Calculated properties

a-InGaZnO₄ cooled at a rate of 270 × 10¹² K/s, Zn atom (neighbours O at 1.95, 2.04 and 2.05 Å; H at 1.61 Å; nearest metal Zn at 2.75 Å; 1.61 Å from the defect) at an O vacancy holding two H (charge 0; as two H on metals; the missing O was bonded to 3 Zn; nearest metals Zn at 1.6 Å, Zn at 2.1 Å, Zn at 2.3 Å, Zn at 3.1 Å and In at 3.7 Å)
functional: HSE06 ΔSCF on r²SCAN geometries
remark: not checked against measurements; a learned potential made the glass
zinc 2p core-level binding energy minus its mean value in the film without defects: 0.09 eV

gallium nitride (GaN), Ir(Ga) center, total spin moment of 1 μB in the +1 charge state and 2 μB in the 0 charge state
functional: hybrid DFT (HSE06)
remark: such values missed their lab check
emission linewidth at 0 K for electron capture by the +1 charge state: 0.41 eV
PL band width W(0 K) for hole capture by the 0 state: 0.40 eV

non-crystalline In-Zn oxide of metal composition In:Zn = 2:1, In atom (bonded to 4 O; to 5 O without the defect; 2.74 Å from the defect) at an O vacancy (charge +2; the missing O was bonded to 3 In and 1 Zn; nearest metals In at 2.1 Å, In at 2.2 Å, Zn at 2.3 Å, In at 2.7 Å and Zn at 3.2 Å)
functional: HSE06 on r²SCAN geometries
remark: such values missed their lab check, which had only other elements; a learned potential made the glass; includes a lasting rearrangement of the glass
¹¹⁵In nuclear quadrupole coupling constant (C_Q): -372 MHz

amorphous indium gallium zinc oxide with an atomic ratio of In:Ga:Zn = 10:1:1, O atom (bonded to 3 In; to 3 In and 1 Zn without the defect; 2.61 Å from the defect) at an O vacancy (charge +2; the missing O was bonded to 3 In; nearest metals In at 1.9 Å, In at 2.2 Å, In at 2.6 Å, In at 3.5 Å and In at 3.7 Å)
functional: DFT (r2SCAN)
remark: such values missed their lab check; a learned potential made the glass; the structure isn't a minimum in HSE06; includes a lasting rearrangement of the glass
oxygen-17 quadrupolar coupling C_Q: 4.74 MHz
asymmetry parameter η of the electric field gradient tensor: 0.35

oxygen interstitial (O_i) in a-In-Ga-Zn-O with In:Ga:Zn = 3:1:1, O_a–O_b peroxo species when q = 0, r(O_a–Ga) = 2.08 Å, r(O_a–In) = 2.11 Å, r(O_b–In) = 2.18, 2.24, 2.43 Å
functional: HISS
remark: a learned potential made the glass; not checked against measurements, and a related check on crystals missed; a single hole may be bound too weakly; one site in one model; a lower form of another sort isn't counted
effective correlation energy U_eff: -0.30 eV

the reaction SiCl3N(C(CH3)(NCH(CH3)2))(CH(CH3)2)* → iPr-amd* + SiCl3* on Ni/Si-terminated NiSi(111), iPr-amd: N,N'-diisopropylacetamidinate
functional: RPBE//rev-vdW-DF2
remark: only an estimate, as no saddle converged
energy of the activated complex relative to the reactant in the gas phase: 2.64 eV

the reaction CHCHCHCHCH* → CHCHCHCCH* + H* on Si-terminated TaSi2(10-12)
functional: harmonic transition-state theory on RPBE//rev-vdW-DF2
remark: the surface itself rearranges
log10 of the rate constant of the forward reaction in s⁻¹ at 200 °C: 5.5
log10 of the rate constant of the forward reaction in s⁻¹ at 300 °C: 6.9
log10 of the rate constant of the forward reaction in s⁻¹ at 400 °C: 7.9
log10 of the reverse rate constant in s⁻¹ at 300 °C, per site at unit coverages: 4.3

amorphous Ga-Zn oxide (Ga:Zn = 5:1), Ga atom (bonded to 4 O; 2.49 Å from the defect) at an O vacancy (charge 0; the missing O was bonded to 3 Ga; nearest metals Ga at 1.5 Å, Ga at 1.9 Å, Ga at 2.5 Å, Ga at 3.1 Å and Ga at 3.5 Å)
functional: DFT (r2SCAN)
remark: such values missed their lab check; a learned potential made the glass
⁷¹Ga quadrupole coupling constant (C_Q): -25.4 MHz
asymmetry parameter η of the electric field gradient tensor: 0.46

the Σ41 (540)[001] symmetric tilt grain boundary in bcc W
functional: RPBE
remark: not checked against measurements
ideal work of separation: 4.85 J m⁻²

Si₄O₅N₂ film on the Si(001) substrate, Si atom (bonded to 4 O at 1.62 to 1.63 Å; 1.8 Å from the defect's centre; 4.2 Å into the amorphous Si4O5N2 from the interface) at an N vacancy (charge -1; 3.0 Å into the amorphous Si4O5N2 from the interface) in a stack
functional: PBEsol ΔSCF on HSE06 geometries
remark: atoms' shifts narrowly missed their lab check; one small model of the interface; atoms move off their sites; the frozen core made Si's shifts 12% too large in test molecules; includes this model's interface dipole
BE(Si 2p) − mean BE(Si 2p inside defect-free Si): 3.09 eV
initial-state Si 2p CLS vs. the mean line of the defect-free Si interior: 1.01 eV
Si 2p BE shift due to core-hole screening, relative to the mean line inside the Si in the absence of the defect: 2.08 eV

clean Mo(110), MoO2Br2 adsorbed on a full inhibitor layer of acetylacetone (enol) (bound by Hacac → C5H7O2* + ½ H2; 3.3 per nm²), less one molecule per cell,, surface cell area 1.54 nm²
functional: transition-state theory on r²SCAN+rVV10
remark: not checked against measurements; with estimated vibrations
molecular desorption activation energy from the local Arrhenius slope at 400 °C: 4.60 eV
log10(ν_des / s⁻¹) for desorption of the intact molecule at 400 °C: 18.2
log10 of the molecular desorption rate constant in s⁻¹ at 250 °C: -26.2
log10 of the molecular desorption rate constant in s⁻¹ at 400 °C: -16.3
log10 of the molecular desorption rate constant in s⁻¹ at 550 °C: -10.0

Au5 K3 Pb1 (Imma), r2SCAN-relaxed structure, a < c < b
functional: LAK
G/A (ballistic) across (001): 0.135 ×10¹⁵ S/m²
G/A (ballistic) across (100): 0.243 ×10¹⁵ S/m²
G/A (ballistic) across (010): 0.105 ×10¹⁵ S/m²
G/A (ballistic) across (110): 0.239 ×10¹⁵ S/m²
G/A (ballistic) across (101): 0.219 ×10¹⁵ S/m²
G/A (ballistic) across (011): 0.131 ×10¹⁵ S/m²